Simulation summary

AuGaSe2 [I-42m], (101) surface, film 10.3 angstroms in thickness by r2SCAN → surface energy 0.27 J/m^2
Cu2HgSnSe2Te2 [C2], sulfur replacing selenium, substituted fraction x = 1/8 by PET-MAD-S 1.6 (machine-learned potential) → substitution energy -0.08 eV
Y4C2Te [P21/m] by r²SCAN+D3(BJ) → D(E) averaged from about 0.4 eV below to about 0.4 eV above E_F 0.463 states/eV per atom
manganese sulfide (MnS) [I-4m2], iron replacing manganese, substituted fraction x = 1/16 by PBEsol → net spin magnetic moment per cell 1 μ_B, largest single-site spin moment (m_max) 3.768 μ_B
Sn2PtS3Se3 [P3m1], antimony replacing tin (site 2 of 2), substituted fraction x = 1/8 by HSE06+D3(BJ) → calculated energy of the lowest unoccupied state relative to the highest occupied state 0.000 eV
Hf2IrSi2 [Immm], (100) surface, film 3.8 angstroms in thickness by HSE12+SOC → D(E) averaged from about 0.2 eV below to about 0.2 eV above E_F 0.561 states/eV per atom
IrNi5Zn4 [P4/mmm], (101) surface, 5.2 Å film by PBEsol (remark: doubtful: the cells may differ in a second way, such as a distortion that only some of them made, so their differences needn't come from the stated change) → work function Φ 4.61 eV
MnCo2 [Fd-3m], iron replacing manganese, substituted fraction x = 1/8 by PBEsol+DMFT → maximum long-time d-shell magnetic moment in the paramagnetic phase 3.583 μ_B, instantaneous d-shell moment (maximum over sites) 3.739 μ_B
chromium sulfide chloride (CrSCl) [P3m1], sheet, 2-layer-thick film by HISS (remark: doubtful) → EA 5.62 eV
ZnO [I4/m], (110) surface, 5.8 Å film by vdW-DF2 → EA 4.68 eV [experiment: ZnO (P63mc): electron affinity 4.45 eV]
Cs2BeO2 [C2/m], (010) surface, film 11.7 angstroms in thickness by LDA → EA 1.34 eV
chalcopyrite cadmium silicon arsenide, thallium replacing cadmium, 12.5% Tl substitution by HSE06 → calculated width of the largest electronic gap close to E_F 0.690 eV, calculated energy of the lowest unoccupied state relative to the highest occupied state 0.000 eV [experiment: undoped CdSiAs2 (chalcopyrite, I-42d): band gap 1.6 eV (298 K)]
Rh3Ni2Pt2 [Cmcm] by PBEsol → cell volume per atom 13.2 Å³ per atom
MgLaIrSi2 [I-4m2], (100) surface, 8.2 Å film by HSE03 → work function Φ 3.60 eV
Ti4RhPd [P4/mmm], (101) surface, film 11.6 angstroms in thickness by PBEsol → D(E) averaged from about 0.2 eV below to about 0.2 eV above E_F 0.863 states/eV per atom
Ti2ZnO [Cmcm] by MACE-MPA-0 (machine-learned potential) → minimum optical phonon frequency ω_min at the Γ point (imaginary modes negative) 82.69 cm⁻¹
Ti2Co, (001) film, about 10 Å thick ({100} on the underlying cubic axes), with Zr for the outermost Ti by MS-PBEl → work function Φ 3.73 eV
ordered SrPd2Ge1.5Si0.5 [P-4m2], neutral germanium-on-palladium antisite defect (site 2 of 3), relative to the pure elements, supercell of 30 atoms by PET-OMAD-S (machine-learned potential) → formation energy 0.70 eV
WTiC2 [P31m] by HSE06 → D(E) averaged from about 0.4 eV below to about 0.4 eV above E_F 0.290 states/eV per atom
IrCu2Al4 [Cmmm] by HSE06 → ΔH_f -0.55 eV atom⁻¹
aluminum antimonate (AlSbO4) [C2/m] by r2SCAN → cell volume per atom 11.7 Å³ per atom
RbZnInAs2 [C2/m], Cd substituting for Zn, 1 in 6 by r2SCAN → a-axis length 13.85 angstrom, cell parameter along the b axis 4.326 angstrom, length of lattice vector c 10.02 angstrom, ⟨d⟩ from the doped site to its 4 NNs 2.707 angstrom, relative change in mean atomic volume 1.392 %
CaMg2Au2 [P4/mmm], neutral Au-on-Ca antisite, 30-atom cell, from the pure elements by HSE06 (remark: doubtful: it includes the strain energy of another functional's geometry) → formation energy 2.37 eV
NbMo2 [Fd-3m] by RPA@r²SCAN → ΔH_f 0.10 eV atom⁻¹
Si5C3 [P3m1], neutral interstitial lithium atom, silicon-rich, 32 atoms/cell by r2SCAN → formation energy 0.64 eV
AgCu2GaS4 [Pmn21] by HSE06 (remark: doubtful: it includes the strain energy of another functional's geometry) → ΔH_f -0.32 eV atom⁻¹
YbZnPb, (10-10) film, about 8 Å thick, with Li for the outermost Zn by TM (remark: doubtful) → D(E) averaged from about 0.2 eV below to about 0.2 eV above E_F 0.678 states/eV per atom
BaLa2Pt [R-3m], neutral interstitial hydrogen atom, supercell of 28 atoms by HSE12s → D(E) averaged from about 0.4 eV below to about 0.4 eV above E_F 1.190 states/eV per atom
CdZn5S5Se [R3] by r2SCAN → calculated width of the largest electronic gap close to E_F 2.359 eV, calculated energy of the lowest unoccupied state relative to the highest occupied state 2.359 eV
Si5C [P-3m1] by PBEsol → D(E) averaged from about 0.4 eV below to about 0.4 eV above E_F 0.146 states/eV per atom
CoNiAl12 [P-1] by vdW-DF3-opt2 (remark: doubtful: it includes the strain energy of another functional's geometry) → enthalpy of mixing ΔH_mix from the C2/m end members NiAl6 and CoAl6 -0.915 meV per atom
Ti3VC2N2 [C2/m], (010) surface, film 7.5 angstroms in thickness by r2SCAN (remark: doubtful: the average over energy may be far from the value at the Fermi level itself, and can even change the other way) → D(E) averaged from about 0.2 eV below to about 0.2 eV above E_F 0.464 states/eV per atom